| crystal | case | theory | remark | result |
|---|---|---|---|---|
| atomic Cl adsorbed on bare amorphous HfO$_2$ | coverage of 0.84 × 10¹⁴ cm⁻² | r²SCAN+rVV10 | one small patch, and a learned potential made the glass | net Bader charge on the adsorbate -0.46 e; vacuum level shift on adsorption 0.13 eV; magnitude of the adsorbate's Hirshfeld spin moment 0.33 μB |
| SiH2I2 adsorbed on bare α-quartz SiO2(0001), closed by siloxane bridges | coverage 0.70 per nm², intact | r²SCAN+rVV10 | - | net Bader charge on the adsorbate 0.02 e; vacuum level shift on adsorption 0.22 eV |
| pyrrole adsorbed on bare cubic TaN(100), distorted | molecular adsorption, coverage 0.65 nm⁻² | r²SCAN+rVV10 | the thin slab distorts; the surface is metastable, as it has a lower form | net Bader charge on the adsorbate -0.94 e; work function change on adsorption -0.26 eV |
| Ru(tmm)(CO)3 adsorbed on Ru(0001) precovered with 7.5 NH per nm² | 1.59 nm² cell, tmm: trimethylenemethane | rev-vdW-DF2 | - | net Bader charge on the adsorbate -1.40 e; work function change on adsorption 0.39 eV; highest harmonic wavenumber of the adsorbate 3118 cm-1 |
| atomic hydrogen bound to Mo(110) in the presence of 2.3 preadsorbed Cp ligands per nm² | surface cell area 1.75 nm² | rev-vdW-DF2 | - | net Bader charge on the adsorbate -0.47 e; work function change on adsorption 0.05 eV; highest harmonic wavenumber of the adsorbate 1192 cm-1 |
| CCHC adsorbed on Rh(111) precovered with 13.9 O per nm² | 1.01 nm² cell | rev-vdW-DF2 | the surface itself rearranges; the layer rearranges into a higher form than its reference, and a lower one may exist; an adsorbed state may be short-lived | net Bader charge on the adsorbate -0.29 e; work function change on adsorption -0.67 eV; highest harmonic wavenumber of the adsorbate 3108 cm-1 |
| CH$_3$C(O)CHC(O)CH$_2$O adsorbed on the Cu(111) surface | - | rev-vdW-DF2 | - | net Bader charge on the adsorbate -1.30 e; work function change on adsorption (one adsorbate per 0.9 nm²) -0.90 eV; highest harmonic wavenumber of the adsorbate 3093 cm-1 |
| CNC(CH2)NC* on Co(0001) | - | rev-vdW-DF2 | - | net Bader charge on the adsorbate -0.92 e; work function change on adsorption (one adsorbate per 0.85 nm²) -0.28 eV; highest harmonic wavenumber of the adsorbate 3198 cm-1 |
| MoO$_2$Cl$_2$ adsorbate on Si(111) with a complete Si–Cl termination layer | molecular adsorption, coverage 0.87 nm⁻² | r²SCAN+rVV10 | - | net Bader charge on the adsorbate 0.00 e; vacuum level shift on adsorption 0.18 eV |
| β-phase Si$_3$N$_4$(0001) with 6.0 NH$_2$ and 6.0 NH per square nanometre and HCOOH adsorbed on it | molecular adsorption, coverage 0.67 nm⁻² | r²SCAN+rVV10 | - | net Bader charge on the adsorbate -0.11 e; vacuum level shift on adsorption 0.45 eV |
| TiI4 adsorbed on the fluorinated α-Al2O3(0001) surface with a bridging F density of 15.3 nm⁻² | intact molecule, surface coverage 0.73 nm^-2 | r²SCAN+rVV10 | - | net Bader charge on the adsorbate 0.05 e; vacuum level shift on adsorption 0.05 eV |
| Ti(NH3)I adsorbed on N/Ti-terminated TiN(100) | - | rev-vdW-DF2 | - | net Bader charge on the adsorbate 0.38 e; work function change on adsorption (one adsorbate per 1.07 nm²) -0.15 eV; highest harmonic wavenumber of the adsorbate 3405 cm-1 |
| cyclo[CH(SiI)CHCHCHCH] adsorbed on Si-terminated tetragonal MoSi2(112) | - | rev-vdW-DF2 | - | net Bader charge on the adsorbate -1.17 e; work function change on adsorption (one adsorbate per 1.24 nm²) -0.39 eV; highest harmonic wavenumber of the adsorbate 3105 cm-1 |
| P_ad on Ir(211) | - | rev-vdW-DF2 | - | net Bader charge on the adsorbate 0.11 e; work function change on adsorption (one adsorbate per 1.09 nm²) -0.02 eV; highest harmonic wavenumber of the adsorbate 290 cm-1 |
| atomic O adsorbed on bare Ni(111) | coverage 1.20 per nm² | r²SCAN+rVV10 | - | net Bader charge on the adsorbate -0.93 e; work function change on adsorption 0.21 eV; magnitude of the adsorbate's Hirshfeld spin moment 0.14 μB |